Compound, Space group, Case, Functional, Remark, Result
monoclinic Li₂PbSnS₂Se₂, "C2, #5", "O replacing S, site fraction 1/8", HSE, -, calculated widest band gap in the vicinity of the Fermi level 2.488 eV; calculated E_LUMO − E_HOMO 2.488 eV
tetragonal Be₃ZnO₄, "I-42m, #121", -, HSE, -, a 4.019 Å; cell length c 7.830 Å; ρ 4.107 g/cc; average distance from each atom to its closest neighbor 1.692 Å; minimum interatomic distance 1.650 Å
orthorhombic KSnBr₃ (potassium tin tribromide), "Cmcm, #63", "(100) face, 6.4 Å thick film", HLE16, -, valence band maximum below the vacuum level 5.51 eV
orthorhombic HfAgAu₃, "Amm2, #38", -, GGA-PBEsol, doubtful: it relaxed to a cell whose proportions differ from the given one's by over 8%, V/N 17.6 Å³/atom
Mg8Ta3NbO18, P3, -, GGA-PBEsol, -, formation enthalpy -2.91 eV per atom
tetragonal LuBi₂O₄At, "P4/mmm, #123", "Sn replacing Bi, site fraction 1/8", GGA-PBEsol, -, substitution energy 0.36 eV
(110) tetragonal ordered Ba₀.₇₅Ca₀.₂₅ surface, "P4/mmm, #123", 13.5 Å thick film, PET-OMAD-S (machine-learned potential), -, E_surf 0.25 J m⁻²
Ti5Si3, I4/mcm, "Ge substituting for Si (10-fold site), 1 in 12", r²SCAN, -, electronic density of states near the Fermi level (within about 0.4 eV) 0.995 states/eV per atom
(101) tetragonal Ir₅Rh₄Co surface, "P4/mmm, #123", 10.6 Å thick film, r²SCAN, doubtful, E_surf 2.75 J m⁻²
monoclinic Sc₅In₂AlN₈, "P2/m, #10", -, r²SCAN, -, a 5.519 Å; b-axis length 3.190 Å; cell length c 10.46 Å
trigonal LaCrP₂O₈, "P-3, #147", "Si replacing P, site fraction 1/6", HSE, -, substitution energy 1.91 eV
(11-20) rhombohedral CsScS₂ surface, "R3m, #160", 13.4 Å thick film, HISS, -, electron affinity (EA) 1.27 eV